First-principles data

amorphous CaMgSi2O6, reaction Ca-O + NH3 → Ca-NH2 + H-O of one molecule with one Ca-O bond, at one 2.36 Å bond picked as typical, with the attacked Ca bonded to 6 O, and the leaving O to 1 Si, 1 Mg and 1 Ca at angles of 104° and 129° to the bond, in the product by r²SCAN+rVV10 (remark: a learned potential made the glass; other bonds change too; the attacked bond doesn't fully break) -> interatomic distance from the attacked Ca center to the leaving-group O 2.66 angstrom, d(Ca–N) between the attacked atom and the N from the molecule 2.46 angstrom, d(N_molecule–H_transferred) 3.07 angstrom, d(O_leaving–H_transferred) 1.00 angstrom